First-principles data

Crystal & Case & Theory & Zero-point vibrational contribution to the activation energy out of the adsorbed precursor state [eV] & Change in the transition-state energy on including ZPE, versus separated reactants [eV] & Zero-point energy correction to the adsorption energy before reaction [eV] & Zero-point correction to ΔE_rxn, from the separated reactants to the separated products [eV] \\
\hline
Cl/Si(001)-(2×1) with one subsurface Ge atom under the active site & reaction H2(g) + Cl* → H* + HCl(g) (exchange with a surface group; the two bonds swap partners) at a surface Si atom, 2.36 nm² surface cell & r2SCAN+rVV10 & 0.04 & 0.08 & 0.04 & 0.08 \\